DFT results

Within ωB97M-V/SMD//B3LYP-D4 with no outer waters, [WO2(C2H5O2)(OH)(H2O)](aq) (distorted octahedral, singlet, ligand bound by 1 alcohol O and 1 alcohol OH, protonated at coordinated alcohol O; ligand, in any protonation state: ethylene glycol) is found to have a Wiberg bond order from W to the ligand's alcohol O of 0.76, a Wiberg bond order from W to the ligand's alcohol OH of 0.21, a W–oxo Wiberg bond index of 1.64, a Wiberg bond index (WBI) between W and the hydroxo ligand of 0.76 and a W–OH2 Wiberg bond index of 0.19. [WO(C2H2O3)(OH)2(H2O)](aq) (distorted octahedral, singlet, ligand bound by 1 alcohol O and 1 carboxyl O; ligand, in any protonation state: glycolate) was studied in ωB97M-V/SMD//B3LYP-D4 with no outer waters, where its Wiberg bond order from W to the ligand's alcohol O equals 0.82, its Wiberg bond order between tungsten and the coordinated carboxyl oxygen equals 0.51, its W–oxo Wiberg bond index equals 1.80, its min. W–O(hydroxo) Wiberg bond order (WBO) equals 0.89, its maximum W–OH Wiberg bond index equals 0.91 and its W–OH2 Wiberg bond index equals 0.19.